DFT results

VTiHfN3 in I4mm, #107, -1.2% biaxial strain in the (001) plane
functional: r2SCAN meta-GGA
average volume per atom: 9.9 Å³ per atom

ordered Ge1.5Si1.5C in R3m, #160
functional: revPBE
average volume per atom: 16.9 Å³ per atom

Ru3Ir in R-3m, #166
functional: DFT (PBE)
average volume per atom: 14.0 Å³ per atom

WSiO4 in F-43m, at 1.5 GPa
functional: DFT (PBEsol)
average volume per atom: 22.0 Å³ per atom